wurtzite gallium nitride, As-Be pair (AsN–BeGa), charge 0, spin 1/2, about Cs symmetry, nucleus: N with 1 Be at 1.73 Å and 3 Ga at 1.95 to 1.97 Å, 2.99 Å from the atom with the most spin, mean of 2 alike | r2SCAN on HSE06 geometries | ¹⁴N nuclear quadrupole coupling constant -0.96 MHz | N↑ − N↓ in the atom's Voronoi cell 0.076 electrons
h-boron nitride [P6₃/mmc], B-N pair (BN–NB), at the measured lattice, charge +1, spin 1/2, about Cs symmetry, nucleus: N with 3 B at 1.44 to 1.50 Å, 2.65 Å from the atom with the most spin | r2SCAN on HSE06 geometries | ¹⁴N nuclear quadrupole coupling constant 0.21 MHz | N↑ − N↓ in the atom's Voronoi cell 0.053 electrons